DFT (r2SCAN) gives Fe3Rh2Pt3 (space group Immm) a states at the Fermi level per eV per atom of its element (Fe 3d) of 0.71, a states at the Fermi level per eV per atom of its element (Rh 4d) of 0.74 and a states at the Fermi level per eV per atom of its element (Pt 5d) of 0.33. DFT (r2SCAN) gives ScCoRuIn (space group F4̄3m) a states at the Fermi level of 0.77 per eV per atom. DFT (r2SCAN) gives Mo₃Rh₃Pd₂ (space group Immm) a nearest neighbours (Mo–Rh) of 2.69 Å, a nearest neighbours (Rh–Rh) of 2.69 Å, a nearest neighbours (Pd–Pd) of 2.72 Å and a nearest neighbours (Mo–Mo) of 2.73 Å. r2SCAN with spin–orbit coupling predicts that MnAlSi (space group Pnma) has a valence spin splitting of 0.00 meV, a valence spin splitting coefficient α of 0.00 eV Å, a conduction spin splitting of 0.00 meV and a conduction spin splitting coefficient α of 0.00 eV Å.